Calculated properties

[PBEsol] lithium bismuth oxide (LiBiO3) (R-3c, no. 167), ε_biax = -3% in the (0001) plane, all other strains zero: electron effective mass = 0.56 electron masses
[PBE] B1 CsI, biaxially strained by +1.5% in the (001) plane: energy relative to the unstrained cell = 1.597 meV/atom, mean in-plane stress, positive in tension = 0.282 GPa
[PBE+D3(BJ)] TiSn2S5Se (P3m1): lattice constant a = 3.598 Å, lattice constant c = 17.29 Å, density = 4.493 g/cm³, mean distance to the nearest neighbour = 2.538 Å, shortest distance from Ti to its first shell of neighbours = 2.435 Å, longest distance from Ti to its first shell of neighbours = 2.597 Å
[PBEsol] cubic BiAlO3: volume = 10.6 Å³ per atom